Calculated properties

[scalar-relativistic r2SCAN] an isolated pair of neutral Rb and Pb atoms, lowest electronic state found, positive if the Pb end is positive: permanent dipole moment (PDM) at R = 1.4 Å = -6.64 D, permanent dipole moment (PDM) at R = 1.5 Å = -6.86 D, permanent dipole moment (PDM) at R = 1.6 Å = -6.97 D, permanent dipole moment (PDM) at R = 1.8 Å = -7.04 D, permanent dipole moment (PDM) at R = 2 Å = -7.09 D, permanent dipole moment (PDM) at R = 2.2 Å = -7.24 D
[scalar-relativistic r2SCAN] an isolated pair of neutral Al and Co atoms, lowest electronic state found, positive if the Co end is positive: permanent dipole moment (PDM) at R = 1 Å = 3.45 D, permanent dipole moment (PDM) at R = 1.1 Å = 2.72 D, permanent dipole moment (PDM) at R = 1.2 Å = 2.03 D, permanent dipole moment (PDM) at R = 1.3 Å = 1.44 D, permanent dipole moment (PDM) at R = 1.4 Å = -0.33 D, permanent dipole moment (PDM) at R = 1.5 Å = -0.16 D